First-principles data

Cs3CdH5 (I4/mcm), neutral missing Cd atom, 36-atom cell, from the pure elements | revTPSS (remark: doubtful: it includes the strain energy of another functional's geometry) | defect formation energy 0.9 eV
ZrRh2Cu (P4/mmm), neutral missing Rh atom, 32-atom cell, from the pure elements | PET-OMat-S (machine-learned potential) | defect formation energy 1.6 eV
Mg2YAg (Cmcm), neutral Y-on-Mg antisite, 32-atom cell, from the pure elements | DFT-LDA (remark: doubtful: it includes the strain energy of another functional's geometry) | defect formation energy 0.3 eV
Au3Ag2 (P4/m), neutral Au vacancy (next to 8 Ag and 4 Au), 30-atom cell, Au-rich | DFT (PBEsol) | defect formation energy 1.1 eV
Sc5Pd2As (Fmmm), neutral missing Sc atom (11-fold site), 32-atom cell, from the pure elements | r2SCAN meta-GGA | defect formation energy 2.2 eV
HfFeIn5 (Pmmm), neutral missing Hf atom, 28-atom cell, from the pure elements | optPBE-vdW (remark: doubtful: it includes the strain energy of another functional's geometry) | defect formation energy -0.1 eV
Ta2NbVN4 (Pmm2), neutral antisite Nb on the vanadium sublattice, 32-atom cell, from the pure elements | r2SCAN meta-GGA | defect formation energy -0.2 eV
Nb10Si7 (P-31m), neutral Nb self-interstitial, 34-atom cell, Nb-rich | DFT (PBEsol) | defect formation energy 2.9 eV
Sr2Ru3O8 (C2/m), neutral missing Sr atom, 26-atom cell, from the pure elements | DFT (PBEsol) (remark: doubtful) | defect formation energy 5.7 eV
KBaVF6 (P3m1), neutral Cu interstitial, 27-atom cell, from the pure elements | r2SCAN meta-GGA | defect formation energy 3.2 eV
TaNb2N3 (Imm2), neutral missing Ta atom, 24-atom cell, from the pure elements | r2SCAN meta-GGA | defect formation energy 4.1 eV
PbZrO3 (Imma), neutral O self-interstitial, 30-atom cell, from the pure elements | optB86b-vdW (remark: doubtful: it includes the strain energy of another functional's geometry) | defect formation energy 2.5 eV
Mo2RuAl5 (P4/mmm), neutral antisite Al on the Mo sublattice (next to 12 Al), 32-atom cell, from the pure elements | mBEEF (remark: doubtful: it includes the strain energy of another functional's geometry) | defect formation energy 0.9 eV
Ba2Pt8As (Cm), neutral missing Ba atom, 33-atom cell, from the pure elements | SG4 (remark: doubtful: it includes the strain energy of another functional's geometry) | defect formation energy 5.2 eV
La8Ge3Se5 (R-3m), neutral missing Se atom (site 3 of 3), 32-atom cell, from the pure elements | PET-OMAD-S (machine-learned potential) | defect formation energy 3.5 eV
Zr7CrN8 (R-3m), neutral Zr vacancy (site 1 of 4), 48-atom cell, from the pure elements | r2SCAN+rVV10 (remark: doubtful: it includes the strain energy of another functional's geometry) | defect formation energy 3.1 eV
WCo2Ni (P4/mmm), neutral W-on-Ni antisite, 32-atom cell, from the pure elements | optB88-vdW (remark: doubtful: it includes the strain energy of another functional's geometry) | defect formation energy 1.3 eV
W3Ru3Pt2 (Pmmm), neutral missing Pt atom, 32-atom cell, from the pure elements | r2SCAN meta-GGA | defect formation energy 4.0 eV
TiTa3V8 (P3m1), neutral missing Ta atom (next to 4 Ta and 12 V), 36-atom cell, from the pure elements | HSE06 hybrid DFT (remark: doubtful: it includes the strain energy of another functional's geometry) | defect formation energy 6.2 eV
Ti4Nb4Zn (I4/mmm), neutral antisite Nb on the Ti sublattice, 27-atom cell, from the pure elements | DFT (PBEsol) | defect formation energy 0.0 eV
Nb5In (P4/mmm), neutral missing Nb atom (next to 14 Nb), 24-atom cell, In-rich | HSE06 hybrid DFT (remark: doubtful: it includes the strain energy of another functional's geometry) | defect formation energy 4.3 eV
Hf3B2Bi (P6_3/mmc), neutral missing Bi atom, 36-atom cell, from the pure elements | PET-MAD-S 1.6 (machine-learned potential) | defect formation energy 1.7 eV
Pd6Sb2P (P31m), neutral Pd vacancy (12-fold site), 27-atom cell, from the pure elements | OFR2 (remark: doubtful: it includes the strain energy of another functional's geometry) | defect formation energy 0.7 eV
Mn2Fe3Ga3 (Pmmm), neutral missing Fe atom (site 2 of 3), 32-atom cell, from the pure elements | r2SCAN+rVV10 | defect formation energy 1.4 eV
CoCNO2H5Cl2 (C2/c), neutral missing Cl atom, 48-atom cell, from the pure elements | HSE06 hybrid DFT (remark: doubtful: it includes the strain energy of another functional's geometry) | defect formation energy 3.4 eV
In8Te3Se2S3 (Cm), neutral Te vacancy (site 1 of 3), 48-atom cell, from the pure elements | PET-OMat-S (machine-learned potential) | defect formation energy 0.6 eV
Ti6Ni7Al16 (Fm-3m), neutral Ni vacancy (site 1 of 2), 29-atom cell, from the pure elements | HSE06 hybrid DFT (remark: doubtful: it includes the strain energy of another functional's geometry) | defect formation energy 1.9 eV
BaCdOSe (P6_3mc), neutral missing O atom, 32-atom cell, from the pure elements | r2SCAN meta-GGA | defect formation energy 4.0 eV
AuSn4Sb3 (Pmn2_1), neutral antisite Au on the Sn sublattice (site 1 of 3), 32-atom cell, from the pure elements | HSE06 hybrid DFT (remark: doubtful: it includes the strain energy of another functional's geometry) | defect formation energy 0.3 eV
Si7CGe6 (R3), neutral O at an interstitial site, 28-atom cell, from the pure elements | SevenNet-l3i5+D3(BJ) (machine-learned potential) | defect formation energy -2.1 eV
CdZnSSe (R3m), neutral missing Zn atom (site 2 of 4), 48-atom cell, from the pure elements | HSE06 hybrid DFT (remark: doubtful: it includes the strain energy of another functional's geometry) | defect formation energy 4.8 eV
W2Mo2P5As3 (Cm), neutral antisite Mo on the W sublattice (next to 3 As and 4 P), 36-atom cell, from the pure elements | PET-OMat-S (machine-learned potential) | defect formation energy -0.5 eV